First-principles data

[r²SCAN+rVV10] tetragonal Ba₂K₂Te₃ [P4/nmm]: elongation of the Wulff shape = 1, particle flatness (Wulff model) = 1.3, surface area fraction of the dominant form on the equilibrium crystal shape = 37 %, mean surface energy of the equilibrium morphology = 0.31 J m-2, formation energy of a 5-nanometer particle = -1.560 eV per atom, equilibrium morphology sphericity = 0.85
[HSE] wurtz-stannite HgCu₂SiS₄: mean atomic volume = 19.5 Å3/atom
[r²SCAN+D4] orthorhombic LuSeCl [Pmmn]: mean atomic volume = 27.4 Å3/atom
[r²SCAN] orthorhombic PmBO₃ [Pnma]: mean atomic volume = 11.5 Å3/atom